First-principles data

With HSE06 ΔSCF on r2SCAN geometries, we obtain for Li on In's site in bixbyite In2O3 [Ia-3] (charge 0, on the In site with 6 O at 2.13 to 2.23 Å, atom: In with 5 O at 2.09 to 2.21 Å, 3.4 Å from the defect) (remark: such values missed their lab check, which had only other elements) a core-level In 3d binding-energy shift (relative to the same site in the perfect crystal) of 0.16 eV and a core-level In 3d binding-energy shift (relative to the mean over In's sites in the perfect crystal) of 0.17 eV.

With LAK ΔSCF on r2SCAN geometries, we obtain for the metal atom (of those within 4 Å) whose 1s level changes most at an O vacancy (charge +2) in underdense amorphous InGaZnO4 of density 5.53 g/cm³ (remark: not checked against measurements; a learned potential made the glass; without the cell's charged background, about 0.2 eV higher per unit of positive charge; some sites include a lasting rearrangement of the glass) a core-level In 3d binding-energy shift (relative to its element's mean in the defect-free film, mean over the 7 sites where it's bonded to 4 O) of 0.64 eV, a core-level In 3d binding-energy shift (relative to its element's mean in the defect-free film, mean over the 6 sites where it's bonded to 5 O) of 0.36 eV, a core-level Zn 2p binding-energy shift (relative to its element's mean in the defect-free film, mean over 8 sites where that is Zn) of 0.83 eV, a core-level Zn 2p binding-energy shift (relative to its element's mean in the defect-free film, lowest of 8 sites where that is Zn) of 0.57 eV and a core-level Zn 2p binding-energy shift (relative to its element's mean in the defect-free film, highest of 8 sites where that is Zn) of 1.14 eV.

With r2SCAN ΔSCF, we obtain for an In atom (neighbours O at 2.06, 2.09, 2.12, 2.19 and 2.32 Å; nearest metal In at 3.06 Å; 2.27 Å from the defect) at an O vacancy (charge +2; the missing O was bonded to 3 In; nearest metals In at 2.3 Å, In at 2.6 Å, In at 2.6 Å, Zn at 2.9 Å and In at 2.9 Å) in amorphous In-Ga-Zn oxide (In:Ga:Zn = 5:1:3) (remark: not checked against measurements; a learned potential made the glass; without the cell's charged background, about 0.2 eV higher per unit of positive charge) a core-level In 3d binding-energy shift (relative to its element's mean in the defect-free film) of 0.15 eV.

With r2SCAN ΔSCF, we obtain for an In atom (with a share of the trapped electrons; neighbours O at 2.17, 2.20, 2.21, 2.21 and 2.37 Å; nearest metal In at 2.87 Å; 4.89 Å from the defect) at interstitial H (charge -1; as a hydroxyl; nearest metals Zn at 2.5 Å, Zn at 2.6 Å, Zn at 2.7 Å, In at 2.8 Å and Zn at 3.0 Å) in a-In-Zn-O (cation ratio In:Zn = 1:1) (remark: not checked against measurements; a learned potential made the glass; it may ionize in a larger cell; metals trap two of the electrons, and in HSE06 such forms are almost never as stable as charge +1; includes a lasting rearrangement of the glass; without the cell's charged background, about 0.2 eV higher per unit of positive charge) a core-level In 3d binding-energy shift (relative to its element's mean in the defect-free film) of -0.71 eV.